DFT results

bond scission in adsorbed CHCCCH to give 2 CHC* on Rh(100)
functional: harmonic transition-state theory on rev-vdW-DF2
remark: this method missed its lab check on barriers
log10(k_1/s⁻¹), forward step, T = 200 °C: 0.4
log10(k_1/s⁻¹), forward step, T = 300 °C: 2.7
log10(k_1/s⁻¹), forward step, T = 400 °C: 4.3
base-10 logarithm of the per-site reverse rate constant in s⁻¹ at 300 °C and unit coverages: -0.6
log10 of the fraction of gas-phase collisions with the surface that lead to reaction at 300 °C: 0.0

amorphous In-Zn oxide (In:Zn = 1:5), O atom (of a hydroxyl; neighbours Zn at 1.99 Å (which has 4 O), Zn at 2.15 Å (4 O), Zn at 2.18 Å (5 O); H at 0.997 Å; 1.0 Å from the defect) at interstitial H (charge +1; as a hydroxyl; nearest metals Zn at 2.2 Å, Zn at 2.4 Å, Zn at 2.6 Å, Zn at 2.7 Å and In at 2.8 Å), 1 eV broadening, energy scale calibrated to ZnO's measured peak
functional: r2SCAN with a full core hole
remark: not checked against measurements; a learned potential made the glass
maximum cross-section σ_max of the 1st of 2 O K-edge absorption peaks: 1.47 Mb
peak absorption cross section at the oxygen K edge (2nd peak out of 2): 1.19 Mb

polar o-phase of ZrO2 (Pca2₁), (011) film, +3% biaxial strain, homogeneous switching with exchange of the polar and spacer layers
functional: r2SCAN+rVV10
remark: not checked against measurements
polarization reversal barrier: 38.9 meV per formula unit
spontaneous polarization P_s (half the switched charge along c): 43.4 μC/cm²
OOP spontaneous polarization: 29.8 μC/cm²

β-Si3N4(0001) with 6.0 NH2/nm² and 6.0 NH/nm², band of the Si-N stretch of NH2 bonded to Si (mixed with the motion of the slab's own bonds; 5 modes per cell) at the reacting site before the step Mo(CO)6 → Mo(CO)5* + CO, 1.5 nm² supercell
functional: r2SCAN+rVV10
remark: such values missed their lab check in r2SCAN+rVV10
ω_harm (lowest mode of the band): 825 cm^-1
upper end of the band's harmonic frequency range: 848 cm^-1
harmonic infrared absorption frequency for surface-normal polarisation: 847 cm^-1
ν̃_harm for in-plane polarised light: 833 cm^-1

amorphous oxide with a metal composition of In:Ga:Zn = 1:1:4, O atom (bonded to 2 In and 2 Zn; 3.32 Å from the defect) at an O vacancy holding two H (charge 0; as two H on metals; the missing O was bonded to 2 In and 2 Zn; nearest metals In at 2.0 Å, Zn at 2.1 Å, Zn at 2.2 Å, In at 2.9 Å and Ga at 3.1 Å)
functional: LAK on r2SCAN geometries
remark: such values missed their lab check; a learned potential made the glass
¹⁷O quadrupolar coupling constant C_Q: 2.65 MHz

body-centered tetragonal niobium dioxide [I41/a], Ni_i
functional: HSE06 hybrid DFT
remark: this charge state isn't settled
d_min(Ni–O), q = +6: 1.81 Å
d_min(Ni–O), q = +2: 1.94 Å
d_min(Ni–O), q = 0: 1.91 Å

diamond (carbon), Cr_C, charge 0, spin 1, about Td symmetry, nucleus: C with 4 C at 1.54 Å, 3.56 Å from the atom with the most spin, mean of 6 alike
functional: HSE06 hybrid DFT
smallest-magnitude principal value of the ¹³C hyperfine tensor: -0.30 MHz
principal ¹³C hyperfine coupling constant of intermediate magnitude: -0.33 MHz
¹³C hyperfine tensor eigenvalue with the largest absolute value: 1.14 MHz
core spin-polarisation contribution to the ¹³C Fermi contact term: -0.02 MHz

Ir [Fm-3m], Cl-O pair (Cl off-centre on a vacant Ir site and O off-centre on a vacant Ir site), 108-site supercell, 4.36 Å apart, on lattice sites 4.72 Å apart, sharing no host neighbours, Cl beside 3 Ir, O beside 3 Ir
functional: RPBE on rescaled r2SCAN geometries
remark: the same calculation in r2SCAN missed its lab check on indium's pairs in Cu and Ag; may include binding to the vacancies beside the guests; the interaction reaches far, so further shells and periodic images may matter
pair binding energy (positive when binding is favorable): 0.133 eV

hydroxylated anatase TiO2(001), with 4.7 terminal OH per nm², Mo atom (bonded to 2 O and 2 Cl, and to O of the surface) of intact adsorbed MoO2Cl2, coverage 0.78 per nm²
functional: r2SCAN ΔSCF on r2SCAN+rVV10 geometries
remark: its lab check passed, but had no case like this; the real surface's full reconstruction is left out; its calibration, in a metal, may not carry over; less sure, as electrons probably drifted into a level that the hole pulls down; functionals disagree widely; less sure for a transition metal in a compound
binding energy E_b of the molybdenum 3d5/2 level with respect to the vacuum level of the surface without adsorbates (calibrated to one measured line): 238.50 eV

aminated m-HfO2(001) (3.8 μ-NH2 nm⁻², 3.8 μ-OH nm⁻²), O atom (bonded to N of the surface) of reacted O3 (split into HO2 (with H from the slab, on Hf) and H2NO (with NH2 from the slab, with no bond to the surface)), areal coverage of 0.95 per square nanometer
functional: r2SCAN on r2SCAN+rVV10 geometries
remark: the surface is metastable, as it has a lower form; other products may be lower
ground-state QTAIM charge of O: -0.44 e

In2O3(111) (bixbyite), fluorinated with 10.1 F atoms per nm², etch step *InF3 + *O + HF(g) + HF(g) → *InF3-F + *O-H + HF(g) (HF splitting its H-F bond over InF3 and O, with a second HF as the proton's relay), at a site with one In that starts bonded to O at 2.09, O at 2.17, O at 2.29, F at 2.11, F at 2.16 and F at 2.24 Å, 1.78 nm² cell
functional: RPBE//r2SCAN+rVV10
remark: not checked against measurements; the surface has many forms, and lower ones may exist
energy change on co-adsorbing the two unreacted molecules (negative means bound): -0.47 eV

Nb4N3 [I4/mmm], vanadium-for-Nb substitution, most favorable crystallographically distinct site
functional: RPBE on r2SCAN geometries
magnetic moment on the V atom: 0.56 μ_B